At the r²SCAN level, a 2D sheet of HfVS₂Se₂ shows an electron work function of 6.03 eV.